DFT results

trigonal SrMnCr2O8 in P-3, No. 147, substitutional vanadium on the chromium site, 1 out of 6 by r2SCAN+rVV10 (remark: not the ground state) → substitution energy -1.77 eV
orthorhombic Hf3AlN in Cmcm, No. 63, substitutional bismuth on the hafnium site (Bi_Hf) (15-fold site), 1 out of 18 by OFR2 (remark: doubtful: it includes the strain energy of another functional's geometry) → substitution energy 3.26 eV
tetragonal Sc2RuAgC in P4/mmm, No. 123, substitutional gold on the ruthenium site (Au_Ru), 1 out of 6 by r2SCAN meta-GGA → substitution energy 0.52 eV
tetragonal Fe6GaGe in P4/mmm, No. 123, substitutional lead on the germanium site (Pb_Ge), 1 out of 4 by r2SCAN meta-GGA (remark: doubtful) → substitution energy 2.19 eV
triclinic TeSe3O in P1, No. 1, substitutional iodine on the selenium site (I_Se) (site 4 of 6), 1 out of 18 by MACE-MPA-0 (machine-learned potential) → substitution energy -0.49 eV
Ta5C2N3 in Cm, Zr substituting for Ta (site 5 of 5), 1 in 15 by PET-OMat-S (machine-learned potential) → substitution energy 0.41 eV
tetragonal Pt3Al in P4/mbm, No. 127, substitutional hafnium on the aluminum site (Hf_Al), 1 out of 8 by r2SCAN meta-GGA → substitution energy -1.29 eV
β-Ba2TiO4, substitutional gallium on the titanium site (Ga_Ti), 1 out of 4 by DFT (PBEsol) → substitution energy 6.04 eV
hexagonal Ti4GaGeN2 in P-6m2, No. 187, substitutional lead on the gallium site (Pb_Ga), 1 out of 4 by rev-vdW-DF2 (remark: doubtful: it includes the strain energy of another functional's geometry) → substitution energy 1.27 eV
monoclinic ordered In0.375Al0.625P0.125As0.875 in Cm, No. 8, substitutional silicon on the aluminum site (Si_Al) (site 2 of 5), 1 out of 15 by r2SCAN meta-GGA (remark: doubtful) → substitution energy 2.15 eV
cubic Nb3Mo in Fm-3m, No. 225, substitutional vanadium on the molybdenum site, 1 out of 8 by SevenNet-0 (machine-learned potential) → substitution energy 0.73 eV
monoclinic Ge3Bi2Te6 in Cm, No. 8, substitutional antimony on the tellurium site (Sb_Te) (site 4 of 6), 1 out of 18 by r2SCAN+rVV10 → substitution energy 0.44 eV
tetragonal ordered Hg0.5Zn0.5Te in I-42d, No. 122, substitutional antimony on the tellurium site (Sb_Te), 1 out of 16 by PET-OMAD-S (machine-learned potential) → substitution energy 0.92 eV
hexagonal MgAg6Bi in P-6m2, No. 187, substitutional cadmium on the silver site (Cd_Ag) (site 2 of 2), 1 out of 18 by DFT (PBEsol) → substitution energy -0.07 eV
tetragonal RuCu3Zn4 in P4/mmm, No. 123, substitutional aluminum on the zinc site (Al_Zn), 1 out of 16 by OFR2 (remark: doubtful: it includes the strain energy of another functional's geometry) → substitution energy -0.48 eV
tetragonal CdAs2 in I4122, No. 98, substitutional magnesium on the cadmium site (Mg_Cd), 1 out of 8 by AM05 (remark: doubtful: it includes the strain energy of another functional's geometry) → substitution energy -0.76 eV
In2Ga3PAs4 in Cm, Sn substituting for In (next to 3 As and 1 P), 1 in 6 by AM05 (remark: doubtful: it includes the strain energy of another functional's geometry) → substitution energy 0.90 eV
cubic Ba2MgRuO6 in Fm-3m, No. 225, substitutional iron on the magnesium site (Fe_Mg), 1 out of 4 by DFT (PBEsol) (remark: not the ground state) → substitution energy 2.86 eV
anti-bixbyite Mg3N2, substitutional tin on the magnesium site (Sn_Mg), 1 out of 24 by PET-OMat-S (machine-learned potential) → substitution energy 3.16 eV
Cs2LiIrBr6 in P-3m1, Te substituting for Br, 1 in 18 by HSE06 hybrid DFT → substitution energy 2.08 eV
tetragonal FeIr6Pt in P4/mmm, No. 123, substitutional ruthenium on the iridium site (Ru_Ir) (next to 2 Fe, 8 Ir and 2 Pt), 1 out of 24 by MACE-MPA-0 (machine-learned potential) → substitution energy 0.04 eV
La2PtNi4Sb3 in C222, Cd substituting for Sb (5-fold site), 1 in 9 by HSE06 hybrid DFT → substitution energy 1.95 eV
skutterudite IrAs3, substitutional osmium on the iridium site (Os_Ir), 1 out of 8 by PET-OMat-S (machine-learned potential) → substitution energy 0.88 eV
rhombohedral HfTaNb2C4 in R3m, No. 160, substitutional phosphorus on the carbon site (P_C) (next to 3 Hf and 3 Nb), 1 out of 16 by SCAN+rVV10 (remark: doubtful: it includes the strain energy of another functional's geometry) → substitution energy 1.36 eV